Simulation summary

Calculations on the reaction Ru(dmbd)(CO)3* → Ru(CH3C(CH)C(CH2)CH3)(CO)3* + H* on Ru(10-15) precovered with 5.9 O per nm² (1.69 nm² cell, dmbd: 2,3-dimethylbutadiene) with harmonic transition-state theory on r2SCAN+rVV10//rev-vdW-DF2 (remark: the same calculation in rev-vdW-DF2 missed its lab check on clean surfaces' barriers; the search may have missed a lower arrangement of the layer; may be too fast, as any rise to the separated fragments isn't counted) yield a log10 k_f(200 °C) in s⁻¹ of 1.0, a log10 k_f(300 °C) in s⁻¹ of 3.2, a log10 k_f(400 °C) in s⁻¹ of 4.7 and a log10 of the reactive uptake coefficient at 300 °C, excluding site blocking by the layer of 0.0.